DFT results

Within r²SCAN+rVV10, amorphous 43.2Ta$_{2}$O$_{5}$·26.3Al$_{2}$O$_{3}$·30.5ZrO$_{2}$ (remark: a learned potential made the glass) is found to have a mean Born effective charge of aluminum of 3.17 e, a mean Born effective charge of oxygen of -2.30 e, a mean Born effective charge of tantalum of 5.68 e and a mean Born effective charge of zirconium of 5.08 e.
amorphous Si$_{0.51}$La$_{0.3}$Zr$_{0.19}$O$_{1.023}$N$_{0.551}$ was studied in r²SCAN+rVV10 (remark: a learned potential made the glass), where its mean Born effective charge of lanthanum equals 4.12 e, its mean Born effective charge of nitrogen equals -2.66 e, its mean Born effective charge of oxygen equals -2.27 e, its mean Born effective charge of silicon equals 3.27 e and its mean Born effective charge of zirconium equals 4.65 e.
Within r²SCAN+rVV10, amorphous 89Al$_{2}$O$_{3}$·11La$_{2}$O$_{3}$ (remark: a learned potential made the glass) is found to have a mean Born effective charge of aluminum of 2.76 e, a mean Born effective charge of lanthanum of 3.98 e and a mean Born effective charge of oxygen of -1.92 e.
amorphous Hf$_{0.76}$Si$_{0.17}$Al$_{0.07}$O$_{0.786}$N$_{0.786}$ was studied in r²SCAN+rVV10 (remark: a learned potential made the glass), where its mean Born effective charge of aluminum equals 2.96 e, its mean Born effective charge of hafnium equals 4.80 e, its mean Born effective charge of nitrogen equals -3.09 e, its mean Born effective charge of oxygen equals -2.57 e and its mean Born effective charge of silicon equals 3.40 e.
Within r²SCAN+rVV10, amorphous Ge$_{25}$Si$_{22}$Se$_{53}$ (remark: a learned potential made the glass) is found to have a mean Born effective charge of germanium of 1.44 e, a mean Born effective charge of selenium of -1.53 e and a mean Born effective charge of silicon of 2.12 e.
amorphous Si$_{45}$N$_{15}$H$_{40}$ (2.065 g/cm3) was studied in r²SCAN+rVV10 (remark: a learned potential made the glass), where its mean Born effective charge of hydrogen equals -0.51 e, its mean Born effective charge of nitrogen equals -2.74 e and its mean Born effective charge of silicon equals 1.37 e.
Within r²SCAN+rVV10, amorphous 56.5HfO$_{2}$·30.5ZrO$_{2}$·7.3Al$_{2}$O$_{3}$·5.6Nb$_{2}$O$_{5}$ (remark: a learned potential made the glass) is found to have a mean Born effective charge of aluminum of 3.11 e, a mean Born effective charge of hafnium of 5.01 e, a mean Born effective charge of niobium of 5.57 e, a mean Born effective charge of oxygen of -2.45 e and a mean Born effective charge of zirconium of 5.13 e.
Within r²SCAN+rVV10, amorphous Si70P16Mg14 oxide (remark: a learned potential made the glass) is found to have a mean Born effective charge of magnesium of 2.03 e, a mean Born effective charge of oxygen of -1.60 e, a mean Born effective charge of phosphorus of 3.40 e and a mean Born effective charge of silicon of 3.22 e.
amorphous 59ZrO$_{2}$·41SiO$_{2}$ was studied in r²SCAN+rVV10 (remark: a learned potential made the glass), where its mean Born effective charge of oxygen equals -2.18 e, its mean Born effective charge of silicon equals 3.55 e and its mean Born effective charge of zirconium equals 4.88 e.
Within r²SCAN+rVV10, amorphous Ge$_{27}$Te$_{23}$S$_{50}$ (remark: a learned potential made the glass) is found to have a mean Born effective charge of germanium of 2.58 e, a mean Born effective charge of sulfur of -1.41 e and a mean Born effective charge of tellurium of -0.02 e.
amorphous Hf67Sc33 oxide was studied in r²SCAN+rVV10 (remark: a learned potential made the glass), where its mean Born effective charge of hafnium equals 4.97 e, its mean Born effective charge of oxygen equals -2.49 e and its mean Born effective charge of scandium equals 3.82 e.
amorphous 51.7SnO$_{2}$·33.3SiO$_{2}$·14.9Ga$_{2}$O$_{3}$ was studied in r²SCAN+rVV10 (remark: a learned potential made the glass), where its mean Born effective charge of gallium equals 2.95 e, its mean Born effective charge of oxygen equals -1.87 e, its mean Born effective charge of silicon equals 3.34 e and its mean Born effective charge of tin equals 3.89 e.
amorphous Si$_{0.85}$B$_{0.15}$O$_{0.203}$N$_{1.148}$ was studied in r²SCAN+rVV10 (remark: a learned potential made the glass), where its mean Born effective charge of boron equals 2.12 e, its mean Born effective charge of nitrogen equals -2.37 e, its mean Born effective charge of oxygen equals -2.01 e and its mean Born effective charge of silicon equals 3.30 e.
Within r²SCAN+rVV10, amorphous 37Ta$_{2}$O$_{5}$·63ZrO$_{2}$ (remark: a learned potential made the glass) is found to have a mean Born effective charge of oxygen of -2.54 e, a mean Born effective charge of tantalum of 6.08 e and a mean Born effective charge of zirconium of 5.42 e.
Within r²SCAN+rVV10, amorphous Ge$_{19}$As$_{27}$Te$_{40}$Se$_{14}$ (remark: a learned potential made the glass) is found to have a mean Born effective charge of arsenic of 0.52 e, a mean Born effective charge of germanium of 2.12 e, a mean Born effective charge of selenium of -1.61 e and a mean Born effective charge of tellurium of -0.83 e.
amorphous 30.7Al$_{2}$O$_{3}$·47.1HfO$_{2}$·22.2WO$_{3}$ was studied in r²SCAN+rVV10 (remark: a learned potential made the glass), where its mean Born effective charge of aluminum equals 3.01 e, its mean Born effective charge of hafnium equals 4.88 e, its mean Born effective charge of oxygen equals -2.13 e and its mean Born effective charge of tungsten equals 5.59 e.
Within r²SCAN+rVV10, amorphous 90.1HfO$_{2}$·9.9Al$_{2}$O$_{3}$ (remark: a learned potential made the glass) is found to have a mean Born effective charge of aluminum of 3.06 e, a mean Born effective charge of hafnium of 4.93 e and a mean Born effective charge of oxygen of -2.41 e.
amorphous 62.6In$_{2}$O$_{3}$·37.4ZnO was studied in r²SCAN+rVV10 (remark: a learned potential made the glass), where its mean Born effective charge of indium equals 3.23 e, its mean Born effective charge of oxygen equals -2.15 e and its mean Born effective charge of zinc equals 2.16 e.
amorphous 47.9TiO$_{2}$·22.7Al$_{2}$O$_{3}$·29.4HfO$_{2}$ was studied in r²SCAN+rVV10 (remark: a learned potential made the glass), where its mean Born effective charge of aluminum equals 3.12 e, its mean Born effective charge of hafnium equals 4.95 e, its mean Born effective charge of oxygen equals -2.30 e and its mean Born effective charge of titanium equals 4.64 e.
Within r²SCAN+rVV10, amorphous Ge$_{26}$Te$_{31}$Se$_{43}$ (remark: a learned potential made the glass) is found to have a mean Born effective charge of germanium of 2.38 e, a mean Born effective charge of selenium of -1.34 e and a mean Born effective charge of tellurium of -0.14 e.
Within r²SCAN+rVV10, amorphous Si$_{0.95}$Al$_{0.05}$O$_{0.208}$N$_{1.178}$ (remark: a learned potential made the glass) is found to have a mean Born effective charge of aluminum of 2.76 e, a mean Born effective charge of nitrogen of -2.40 e, a mean Born effective charge of oxygen of -2.05 e and a mean Born effective charge of silicon of 3.28 e.
amorphous Ge$_{14}$As$_{16}$Se$_{70}$ was studied in r²SCAN+rVV10 (remark: a learned potential made the glass), where its mean Born effective charge of arsenic equals 1.83 e, its mean Born effective charge of germanium equals 2.47 e and its mean Born effective charge of selenium equals -0.91 e.
amorphous 45.5HfO$_{2}$·19.8La$_{2}$O$_{3}$·34.7SiO$_{2}$ was studied in r²SCAN+rVV10 (remark: a learned potential made the glass), where its mean Born effective charge of hafnium equals 4.70 e, its mean Born effective charge of lanthanum equals 4.14 e, its mean Born effective charge of oxygen equals -2.23 e and its mean Born effective charge of silicon equals 3.29 e.
amorphous Si$_{0.72}$Y$_{0.28}$O$_{1.594}$N$_{0.177}$ was studied in r²SCAN+rVV10 (remark: a learned potential made the glass), where its mean Born effective charge of nitrogen equals -2.17 e, its mean Born effective charge of oxygen equals -1.87 e, its mean Born effective charge of silicon equals 3.25 e and its mean Born effective charge of yttrium equals 3.65 e.
amorphous LaScO3 was studied in r²SCAN+rVV10 (remark: a learned potential made the glass), where its mean Born effective charge of lanthanum equals 4.12 e, its mean Born effective charge of oxygen equals -2.58 e and its mean Born effective charge of scandium equals 3.63 e.
Within r²SCAN+rVV10, amorphous 46.7SnO$_{2}$·17.3In$_{2}$O$_{3}$·16Ga$_{2}$O$_{3}$·20SiO$_{2}$ (remark: a learned potential made the glass) is found to have a mean Born effective charge of gallium of 2.99 e, a mean Born effective charge of indium of 3.30 e, a mean Born effective charge of oxygen of -1.99 e, a mean Born effective charge of silicon of 3.37 e and a mean Born effective charge of tin of 4.00 e.
amorphous P$_{28.57}$O$_{71.43}$ was studied in r²SCAN+rVV10 (remark: a learned potential made the glass), where its mean Born effective charge of oxygen equals -1.42 e and its mean Born effective charge of phosphorus equals 3.55 e.
amorphous 51SiO$_{2}$·49CaO was studied in r²SCAN+rVV10 (remark: a learned potential made the glass), where its mean Born effective charge of calcium equals 2.35 e, its mean Born effective charge of oxygen equals -1.79 e and its mean Born effective charge of silicon equals 3.03 e.
amorphous Al$_{0.74}$Y$_{0.16}$B$_{0.1}$O$_{0.614}$N$_{0.59}$ was studied in r²SCAN+rVV10 (remark: a learned potential made the glass), where its mean Born effective charge of aluminum equals 2.62 e, its mean Born effective charge of boron equals 1.75 e, its mean Born effective charge of nitrogen equals -2.38 e, its mean Born effective charge of oxygen equals -2.11 e and its mean Born effective charge of yttrium equals 3.60 e.
amorphous Hf$_{0.62}$Mg$_{0.17}$Zr$_{0.15}$Si$_{0.06}$O$_{1.544}$N$_{0.191}$ was studied in r²SCAN+rVV10 (remark: a learned potential made the glass), where its mean Born effective charge of hafnium equals 4.86 e, its mean Born effective charge of magnesium equals 2.17 e, its mean Born effective charge of nitrogen equals -2.93 e, its mean Born effective charge of oxygen equals -2.44 e, its mean Born effective charge of silicon equals 3.49 e and its mean Born effective charge of zirconium equals 4.89 e.
amorphous Si$_{56}$H$_{44}$ (1.948 g/cm3) was studied in r²SCAN+rVV10 (remark: a learned potential made the glass), where its mean Born effective charge of hydrogen equals -0.58 e and its mean Born effective charge of silicon equals 0.46 e.
Within r²SCAN+rVV10, amorphous 36.7TiO$_{2}$·31.1PbO·11.1Nb$_{2}$O$_{5}$·21.1SiO$_{2}$ (remark: a learned potential made the glass; the cells have voids) is found to have a mean Born effective charge of niobium of 5.77 e, a mean Born effective charge of oxygen of -2.38 e, a mean Born effective charge of lead of 3.12 e, a mean Born effective charge of silicon of 3.73 e and a mean Born effective charge of titanium of 4.67 e.